Calculations on monoclinic Pb₂Ge₃C (Cm) with DFT (PBEsol) yield a theoretical band gap of 0.00 eV.
Calculations on CoPd (R-3m) with PBEsol+SOC yield a theoretical band gap of 0.00 eV. Measurements on Pd0.5Co0.5 (alloy) find a band gap of 0 eV (metallic, no gap).